DFT results

Task: estimate the DD-r²SCAN result for Al on Zn's site next to Li on Zn's site in wurtzite ZnO in P63mc (in its lowest form at each charge) (remark: not checked against measurements).
Answer: V_rel (q = 0) -6.6 Å3, slope of the defect formation energy versus biaxial strain in the (001) plane (tensile positive) for charge state 0 68 meV/%, minimum ∂E_form/∂ε over orientations, uniaxial tension along [100] with lateral relaxation, charge state 0 17 meV/% and rate of change of the formation energy with uniaxial-stress tensile strain along [100], q = 0, highest value over orientations 19 meV/%

Task: estimate the r²SCAN+rVV10 result for W(CO)6 on F-functionalized α-cristobalite SiO2(101) (4.9 F per nm²) (intact molecule, surface coverage 0.61 nm^-2) (remark: not checked against measurements).
Answer: adsorption energy E_ads (negative = exothermic) -0.53 eV

Q: What does r²SCAN+rVV10 give for a single Co atom adsorbed on a pseudomorphic W bilayer on Ta(110) (remark: this method missed its lab check on metal adatoms; the added element's arrangement is assumed)?
A: The energy of adsorption from the free atom (negative for stable adsorption) is -4.467 eV.

Task: estimate the ωB97M-V/SMD//B3LYP-D4 result for the wet chemical oxidation of the Si-Ge bond in SiGe (cluster model SiH2(GeH3)-GeH3) by aqueous H2O2 (1 extra explicit H2O, 1 M etchant, one-step oxidation) (remark: this method missed its lab check; ωB97M-V's barriers for Ge and SiGe are far above those from measured etch rates).
Answer: in vacuo electronic energy contribution to the free energy of activation at 25 °C 129.6 kJ mol⁻¹, solvation part of ΔG_act (continuum model, T = 25 °C) -37.2 kJ mol⁻¹, zero-point energy contribution to the Gibbs free energy of activation at 25 °C 2.0 kJ mol⁻¹, thermal correction to ΔH‡ at 25 °C (ZPE not included) -0.6 kJ mol⁻¹ and entropy term (-TΔS) of the free energy barrier at 25 °C 46.0 kJ mol⁻¹

Task: estimate the PBEsol on HSE06 geometries result for an O vacancy with added N (charge +5; 1.8 Å into the amorphous Al2O3 from the interface; nearest its centre are N at 0.0 Å, O at 1.2 Å and O at 1.2 Å) in a stack of a-Al2O3/a-InGaZnO4 stack (remark: atoms' shifts narrowly missed their lab check; one small model of the interface; includes a wider rearrangement of the stack; an unsure alignment; atoms move off their sites).
Answer: defect-induced initial-state O 1s binding-energy shift for one atom 1.2 Å from the defect center (lower-valued of 2 site types at that distance) 4.07 eV, initial-state ΔBE(O 1s) due to the defect (single atom, higher ΔBE of 2 site types 1.2 Å from defect center) 4.52 eV, initial-state In 3d BE with the defect minus that without it, for one atom 2.3 Å from the defect center 1.17 eV, initial-state Al 2p BE with the defect minus that without it, for one atom 2.7 Å from the defect center 1.56 eV, initial-state Al 2p BE with the defect minus that without it, for one atom 2.8 Å from the defect center 1.00 eV and initial-state O 1s BE with the defect minus that without it, for one atom 2.8 Å from the defect center 1.02 eV

Q: What does r²SCAN+rVV10 give for the etch step (*N)2(*NH)SiBr + H2O(g) → (*N)2(*NH)Si(OH) + HBr(g) (H2O replacing Br) on β-Si3N4(0001) surface with 6.0 NH2 groups and 6.0 NH groups per nm² (in-plane cell area of 1.50 nm²) (remark: not checked against measurements)?
A: The adsorption energy ΔE_ads of the unreacted species (more negative = more strongly bound) is -0.55 eV, the reaction energy ΔEr (free reactants → free products) is 0.01 eV, the overall reaction energy at the best site identified (reactants and products both separated) is -0.34 eV and the reaction energy before product desorption (relative to isolated reactants) is -0.46 eV.

Task: estimate the rev-vdW-DF2//r²SCAN+rVV10 result for BMe3 adsorbed on bare monoclinic HfO2(-111) (coverage 0.76 per nm², intact) (remark: not checked against measurements).
Answer: adsorption energy E_ads (negative = exothermic) -1.06 eV

Task: estimate the r2SCAN result for zinc blende AlN with Ca on 12.5% of the cation sites and Sn on 12.5% of the cation sites (stress-free, one quasi-random Al36Ca6Sn6N48 cell) (remark: not checked against measurements).
Answer: a-axis length 4.545 Å